{"formula": "aluminium nitride(112̄0) slab", "sg": "P6₃mc", "case": "outermost N atom of a 18.6 Å wurtzite slab, cleaved across a 1.55 Å interplanar gap to expose Al and N on each face and relaxed with 1×1 periodicity", "xc": "DFT-r2SCAN", "vertical shift from the bulk lattice site (positive towards the vacuum) [angstrom]": -0.02, "lateral displacement relative to the bulk-terminated position [angstrom]": 0.03, "Bader charge [e]": -2.34, "minimum N-Al distance [angstrom]": 1.782}